Computed values

Al9Pd3Y (R32, rhombohedral) by r²SCAN -> E_form -0.7 eV atom⁻¹
PtAgAu2 (P4/mmm) by r²SCAN -> E_form 0.0 eV atom⁻¹